Calculated properties

| compound | system | method | remark | ionic polarisation (point-charge model, formal valences) [μC/cm2] |
|---|---|---|---|---|
| perovskite-structured KTaO3 | (110) film at -2% biaxial strain, space group Cmmm, pseudocubic axes a ≤ b | LDA | not checked against measurements; functionals disagree on whether it's polar; the soft mode is very sensitive to the pseudopotentials | 0.0 |
| Be-doped rock-salt MgO (4 Be replacing Mg in 16 formula units) | one quasi-random cell, (001) film clamped to the lattice of VN, space group P1, pseudocubic axes a ≤ b | GGA-PBEsol | not checked against measurements; the film keeps a shear from its dopants' order; includes local shifts around the defects | 48.5 |